Zr5GaSn3 (P63/mcm), r2SCAN structure / DFT (PBEsol) / mean Fermi velocity: 3.20 ×10⁵ m/s
amorphous InGaZnO4 (cooled at 3 K/ps), O atom (bonded to 2 In and 2 Ga; 1.77 Å from the defect) at an O vacancy holding one H (charge +1; as H on metal; the missing O was bonded to 3 Ga; nearest metals Ga at 1.6 Å, Ga at 2.1 Å, Ga at 2.7 Å, Ga at 2.8 Å and In at 3.3 Å) / r2SCAN meta-GGA (remark: such values missed their lab check; a learned potential made the glass; includes a lasting rearrangement of the glass) / quadrupole coupling C_Q of ¹⁷O: 2.88 MHz / field-gradient asymmetry η: 0.57